Calculations on Sr2Ti2Bi2OF2 in I4/mmm, No. 139 with DFT-LDA yield a density of states within about 0.2 eV of the Fermi level of 0.376 states/eV per atom.

With DFT (PBEsol), we obtain for the Gd2CuO4(100) surface in I4/mmm, No. 139 (5.8-Å-thick slab) a density of states within about 0.2 eV of the Fermi level of 0.206 states/eV per atom, a spin polarisation near the Fermi level of 57.20 % and a largest spin moment on one atom of 6.773 μB.

With r2SCAN meta-GGA, we obtain for MgPdGa in P-62m, No. 189 a density of states within about 0.2 eV of the Fermi level of 0.325 states/eV per atom.

Calculations on the HfTiMoCo(110) surface in F-43m, No. 216 (4.4-Å-thick slab) with MS-B86bl yield a density of states within about 0.2 eV of the Fermi level of 1.161 states/eV per atom.

Calculations on the TiNb3(110) surface in Fm-3m, No. 225 (13.8-Å-thick slab) with r2SCAN+SOC yield a density of states within about 0.2 eV of the Fermi level of 1.536 states/eV per atom.

With DFT (PBEsol), we obtain for Hf2Sn in I4/mcm (remark: doubtful) a density of states within about 0.2 eV of the Fermi level of 0.343 states/eV per atom.

Calculations on the PtAg(10-11) surface in R-3m, No. 166 (4.8-Å-thick slab) with DFT (PBEsol) yield a density of states within about 0.2 eV of the Fermi level of 1.052 states/eV per atom.

With HSE06+D3(BJ), we obtain for a two-dimensional structure of HfZrTaSe6 in R3, No. 146 (1L nanosheet) a density of states within about 0.2 eV of the Fermi level of 0.305 states/eV per atom.

With HSE06 hybrid DFT, we obtain for a (110) film of NbMo (about 9 Å thick, with Ti for the outermost Nb) (remark: doubtful) a density of states within about 0.2 eV of the Fermi level of 0.872 states/eV per atom.

With vdW-DF2, we obtain for the Ca4PdIn(100) surface in C2/c, No. 15 (8.5-Å-thick slab) a density of states within about 0.2 eV of the Fermi level of 0.801 states/eV per atom.

With vdW-DF2, we obtain for Zr2NbTe6 in C2/m, No. 12 a density of states within about 0.2 eV of the Fermi level of 0.645 states/eV per atom.

Calculations on the (110) surface of Pd3Se in I-4 (14.3 Å film) with HSE06 hybrid DFT yield a density of states within about 0.2 eV of the Fermi level of 0.297 states/eV per atom.